Within r²SCAN, the (100) surface of Zr4N5 (space group I4/m) (3.6 Å film) is found to have a density of states within about 0.2 eV of the Fermi level of 0.181 states/eV per atom.
Within r²SCAN, the (10-10) surface of Mg3CuAl3Ge2 (space group P-62m) (film 5.8 angstroms in thickness) is found to have a density of states within about 0.2 eV of the Fermi level of 0.548 states/eV per atom.
The (010) surface of TaNb2Mo3 (space group Cmmm) (9.2 Å film) was studied in HISS+SOC, where its density of states within about 0.2 eV of the Fermi level equals 0.538 states/eV per atom.
Within r²SCAN, the (11-20) surface of IrNiSi4 (space group R-3m) (film 3.9 angstroms in thickness) is found to have a density of states within about 0.2 eV of the Fermi level of 0.409 states/eV per atom.